Computed values

Crystal	Space group	System	Functional	Calculated energy band gap [eV]
Ga2PSb	I-42d	on the lattice of Ga2PAs	PBEsol	0.87
rock-salt magnesium monosulfide	-	+3% uniaxial strain along [001], other dimensions held	HSE06@PBE	3.70